First-principles data

| formula | symmetry | case | functional | remark | result |
|---|---|---|---|---|---|
| the reaction Mo(PF3)6* → Mo(PF3)5* + PF3* on Mo(110) precovered with 3.4 I per nm² | - | 1.75 nm² cell | harmonic transition-state theory on RPBE//rev-vdW-DF2 | the barrier may be too high, as the path starts above the reactants' lowest state; only an estimate, as no saddle converged | log10 of the reaction probability per collision from the gas (300 °C, if the layer doesn't block it) -21.5 |
| substitutional bismuth at the Σ7 (321)[-111] symmetric tilt grain boundary of fcc Au | - | 1 Bi atom per 0.32 nm² of GB, loaded normal to the GB at 0 K, lateral dimensions fixed, 44-site bicrystal, minimum width 5.1 Å, GB spacing 12 Å, strain relative to the clean bicrystal length, tension positive | GGA-PBEsol | - | normal stress (at 13.5% strain) 9.6 GPa |
| the reaction CH3NC(CH2)NCH3* → CH3NC(CH2)NCH2* + H* on Al/Cu-terminated θ-CuAl2(101) | - | - | harmonic transition-state theory on RPBE//rev-vdW-DF2 | - | log10 of the forward rate constant in s⁻¹ (200 °C) 3.0; log10 of the forward rate constant in s⁻¹ (300 °C) 4.8; log10 of the forward rate constant in s⁻¹ (400 °C) 6.0; log10 of the backward rate constant in s⁻¹ (300 °C, per site at unit coverages) 7.1 |
| diamond cubic Si | Fd-3m | Cr_i–Zn_Si center, charge 0, spin 2, about Cs symmetry, nucleus: Si with 4 Si at 2.33 to 2.36 Å, 4.86 Å from the atom with the most spin, mean of 2 alike | r2SCAN on HSE06 geometries | - | net spin on the atom (in its Voronoi cell) 0.011 electrons |
| amorphous In-Ga-Zn oxide (In:Ga:Zn = 4:2:3) | - | O atom (of those within 4 Å) whose 1s level changes most at an O vacancy (charge +2) | LAK with a full core hole on r2SCAN geometries | such values missed their lab check; a learned potential made the glass; some sites aren't minima in HSE06; some sites include a lasting rearrangement of the glass | shift of the onset of the O K-edge absorption (relative to the same atom without the defect, mean over the 5 sites where it's bonded to 2 In, 1 Ga and 1 Zn) 0.03 eV; shift of the onset of the O K-edge absorption (relative to the same atom without the defect, mean over the 3 sites where it's bonded to 3 In) -0.07 eV; shift of the onset of the O K-edge absorption (relative to the same atom without the defect, mean over the 3 sites where it's bonded to 3 In and 1 Zn) -0.62 eV; shift of the centroid of the O K-edge absorption (relative to the same atom without the defect, mean over 24 sites) -0.09 eV; shift of the centroid of the O K-edge absorption (relative to the same atom without the defect, lowest of 24 sites) -0.54 eV; shift of the centroid of the O K-edge absorption (relative to the same atom without the defect, highest of 24 sites) 0.37 eV |
| α-cristobalite SiO2(101) with 4.9 Q3 silanols (single Si-OH) per nm² | - | reaction O-Sb(OEt)2* + H2S → O-Sb(OEt)(SH)* + EtOH (co-reactant's ligand exchange; following O-H* + Sb(OEt)3 → O-Sb(OEt)2* + EtOH; the grafted Sb is bonded to one O of the surface), A = 1.63 nm² per surface cell | transition-state theory on ωB97M-V//r2SCAN+rVV10 with a CCSD(T) cluster correction | r2SCAN+rVV10 missed its lab check on barriers | log10 of the rate of crossing the barrier in s⁻¹ (from the gas at 1 Torr, per free site, 100 °C) -1.3; log10 of the rate of crossing the barrier in s⁻¹ (from the gas at 1 Torr, per free site, 200 °C) -0.7; log10 of the rate of crossing the barrier in s⁻¹ (from the gas at 1 Torr, per free site, 300 °C) -0.3; log10 of the rate of crossing the barrier in s⁻¹ (from the gas at 1 Torr, per free site, 400 °C) 0.0; log10 of the rate constant of crossing the barrier in s⁻¹ (from the adsorbed state, 100 °C) 3.9; log10 of the rate constant of crossing the barrier in s⁻¹ (from the adsorbed state, 200 °C) 5.5 |
| a-In-Mg-O (In:Mg = 5:1) containing an H_i defect | - | N = 145 atoms, sample 1 | HSE06 (relaxed in HSE06) + transition-state theory with r2SCAN prefactors | a learned potential made the glass; the activation energy is too high, to judge by measurements on In-Ga-Zn oxides | activation energy of the defect's diffusivity (charge +1, 100 to 400 °C) 1.24 eV; log10 of the diffusivity's Arrhenius prefactor in cm²/s (charge +1, 100 to 400 °C) -2.4 |
| fluorinated α-Al2O3(0001), with 15.3 bridging F per nm², then modified (O replaced by 2 F: 2.2 per nm²) | - | recoil ejection of AlF from the surface, 13.36 eV center-of-mass recoil of AlF along the outward normal, with its Al atom 1.34 Å below the highest atom and 4 Al-F bonds to the substrate, cell area 1.37 nm², T = 0 K, one trajectory | r2SCAN molecular dynamics | - | gain in potential energy (at 77.43 fs) 8.79 eV; gain in potential energy (at 97.37 fs) 8.81 eV; gain in potential energy (at 118.1 fs) 9.08 eV |
| amorphous In-Ga mixed oxide with a molar In-to-Ga ratio of 1:1 | - | In atom (bonded to 6 O; 2.34 Å from the defect) at an O vacancy (charge 0; the missing O was bonded to 1 In and 2 Ga; nearest metals Ga at 1.5 Å, Ga at 1.7 Å, In at 2.3 Å, In at 3.5 Å and In at 3.6 Å) | LAK on r2SCAN geometries | such values missed their lab check, which had only other elements; a learned potential made the glass | quadrupole coupling C_Q of ¹¹⁵In 328 MHz |
| 4H-SiC | P63mc | P_C–Mg_Si center, 4H polytype, charge -1, C3v symmetry, local vibrational mode: the 4th highest of 5, mostly of atoms other than the defect's Mg, 2-fold degenerate, in a phonon gap | r²SCAN | its lab check passed, but had no case like this | harmonic wavenumber 708 cm-1; harmonic wavenumber (²⁶Mg in place of ²⁴Mg at the defect's Mg) 707 cm-1 |
| β-Ga2O3 | C2/m | Mo_Ga, charge +2, spin 1/2, on the Ga site with 6 O at a mean 2.00 Å, about Cs symmetry, nucleus: Ga with 4 O at 1.81 to 1.89 Å, 3.37 Å from the atom with the most spin, mean of 2 alike | HSE | - | quadrupole coupling eQVzz/h of ⁶⁹Ga 26.7 MHz; field-gradient asymmetry η 0.12; net spin on the atom (in its Voronoi cell) 0.007 electrons; net s spin on the atom (in its PAW sphere) 0.004 electrons; net p spin on the atom (in its PAW sphere) 0.005 electrons; net d spin on the atom (in its PAW sphere) 0.001 electrons |
| ordered Hf0.5Zr0.5O2 | Pc | Si_Hf, total magnetization (μB): 1 for q = -1, 0 for q = -2 | HISS | such barriers missed their lab check, and real ones can be far lower | classical capture barrier from the configuration-coordinate curves (electron capture at charge -1) 0.06 eV; Marcus capture barrier (electron capture at charge -1) 0.07 eV |
| CH3 on the Al-terminated RuAl(100) surface with a precoverage of 3.1 Cp per nm² | - | in-plane cell area 1.61 nm² | rev-vdW-DF2 | this method missed its lab check on clean surfaces; the clean surface's cell may differ in width | change in adsorption energy from the clean surface (positive if weaker) 0.35 eV |
| wurtzite GaN | - | Bi_Ga, in the q = +2 charge state | HSE06 (partly with r2SCAN force constants) + T-matrix | not checked against measurements; the defect's scattering is probably a little low; a charged defect's resonance can depend on the cell's size; from a small supercell, whose images affect the defect strongly | lowest resonant phonon-scattering frequency (sharp or broad, from the scattering phase shifts) 3.0 THz |
| InGaZnO4 | P2/m | Hf on In's site next to interstitial O, with its cations ordered, on the In site with 6 O neighbours at a mean 2.19 Å, net spin 1 μB at charge 0 and 0 μB at charge -1 | HISS | one charge is never the lowest (negative U); such values missed their lab check | vertical photoionization energy (electron release from charge -1) 2.75 eV; vertical emission energy if radiative (hole capture at charge -1) 1.29 eV |
| wurtzite AlN | P63mc | Y on Al's site next to interstitial N, charge +2, spin 1/2, about C1 symmetry, nucleus: N with 4 Al at 1.82 to 1.91 Å, 3.33 Å from the atom with the most spin | r2SCAN on HSE06 geometries | - | quadrupole coupling eQVzz/h of ¹⁴N -0.42 MHz; net spin on the atom (in its Voronoi cell) 0.030 electrons |